Simulation summary

At the LAK level, C on O's site in a stack of amorphous HfO2 between Ru(0001) electrodes (9.2 Å from the electrode's outer plane at interface 1, in the amorphous HfO2, at a site bonded to 3 Hf, 10.5×10¹³ per cm²) (remark: one site in one model; another charge is nearly as low) shows a q at EF of the electrode of 3 e, a number of electrons the electrode gains from the defect, from Bader analysis of 1.20 and a Bader charge of the C atom of 0.56 e.